Computed values

orthorhombic B2ClFSe2 (space group Amm2, no. 38) / r²SCAN+D4 / V/N: 23.4 Å^3/atom